{"formula": "Sc2Ge", "sg": "Pnma", "xc": "r2SCAN+rVV10", "bulk modulus [GPa]": 77}